First-principles data

According to HSE06, the potassium sodium phosphide KNa2P (#59) has a calculated band gap of 0.86 eV.
At the HSE06 level, Pt2CoNiGa2 intermetallic (#2) shows a calculated band gap of 0.00 eV.
At the HSE06 level, YNbN2O (#26) shows a calculated band gap of 3.28 eV.
According to HSE06, Ta3VW4 (P4/mmm) has a calculated band gap of 0.00 eV.